Calculated properties

At the r²SCAN level, SmPtAl (space group Pnma, orthorhombic) shows a ħΩ_p of 3.3 eV, a vF,rms of 0.38 ×10⁶ m/s, an electron–phonon coupling-weighted log-average phonon energy ħω_log of 10 meV, an α²F(ω)/ω-weighted RMS phonon energy of 15 meV, a λ⟨ω²⟩ of 130 meV² and a phonon energy ħω where cumulative λ(ω) reaches λ/2 of 10 meV.

According to GGA-PBEsol, Mn₂FeB₂ (space group P4/mbm, tetragonal) has a spin-resolved plasma frequency (majority channel) of 2.6 eV, a density of states at the Fermi energy in the majority spin channel of 0.45 per eV per atom, a λ (majority spin) of 0.40, a transport EPC parameter in the majority spin channel of 0.43, a minority-spin plasma energy of 2.7 eV and a N(EF) for minority spin of 0.27 per eV per atom.

According to PBEsol with spin–orbit coupling, CuAuSn (space group I4/mmm, tetragonal) has an ωp (E ∥ a) of 7.7 eV and a Drude plasma energy ħω_p in the c direction of 5.4 eV.

At the r²SCAN level, S phase (MgCuAl₂) shows a ħΩ_p of 6.5 eV, a vF,rms of 1.01 ×10⁶ m/s, a D(EF) including both spins of 0.26 per eV per atom, a λe-ph of 0.26, a transport electron-phonon coupling constant of 0.24 and a phonon energy ħω where cumulative λtr(ω) reaches λtr/2 of 29 meV.